{"formula": "monoclinic Ti₃ZrHf₂N₆", "sg": "C2/m, no. 12", "xc": "PBEsol+DMFT", "maximum PM-phase persistent d-shell moment [Bohr magnetons]": 0.122, "largest unscreened (instantaneous) d-shell local moment [Bohr magnetons]": 1.440, "mass enhancement m*/m": 1.155}
{"formula": "cubic SnZnTi₆", "sg": "Pm-3, no. 200", "case": "on the lattice of Ti6ZnGa", "xc": "r²SCAN", "average DOS within approximately ±0.2 eV of the Fermi level [states/eV per atom]": 1.063}
{"formula": "rhombohedral MoV₆", "sg": "R-3, no. 148", "xc": "PBEsol", "stiffness matrix element C33 [GPa]": 276.9, "stiffness matrix element C44 [GPa]": 70.59, "Poisson's ratio (Voigt–Reuss–Hill average)": 0.386, "polycrystalline P-wave velocity [km/s]": 6.233, "aggregate shear-wave velocity V_S [km/s]": 2.690, "Debye temperature (elastic) [K]": 382.2}
{"formula": "monoclinic Cd₂ZnIr₃Sr₆", "sg": "Cm, no. 8", "xc": "PBEsol", "average DOS within approximately ±0.4 eV of the Fermi level [states/eV per atom]": 0.605, "shear modulus (VRH average) [GPa]": 8.09, "Hill Young's modulus E_H [GPa]": 21.83, "largest normal-mode wavenumber at the simulation cell's Brillouin-zone center [1/cm]": 218.6, "enthalpy of mixing ΔH_mix from the R3m end members Sr₂IrZn and Sr₂IrCd [meV atom⁻¹]": -1.379, "Poisson's ratio (Voigt–Reuss–Hill average)": 0.350}
{"formula": "tetragonal ordered Cs₀.₅Rb₀.₅I", "sg": "P4/mmm, no. 123", "xc": "DD-r²SCANH", "computed E_g (direct) [eV]": 6.129}
{"formula": "MgH2CdO2Cl2", "sg": "P3m1", "xc": "r²SCAN", "formation energy from the elements [eV atom⁻¹]": -1.62}
{"formula": "Ga5AlP6", "sg": "P3m1", "xc": "r²SCAN+rVV10", "formation energy from the elements [eV atom⁻¹]": -0.55}
{"formula": "rhombohedral Mo₃NbHf", "sg": "R3m, no. 160", "xc": "MACE-MPA-0 (machine-learned potential)", "formation energy from the elements [eV atom⁻¹]": -0.09}